r²SCAN run on Ca-In compound Ca8In3 (P-1), (100) surface plane, Ca termination above Ca and 2 In and, on the other side, Ca termination above Ca and Ca2In2 finished: averaged surface energy E_surf = 0.64 J/m^2, average tensile surface stress (τ11 + τ22)/2 = 0.6 N/m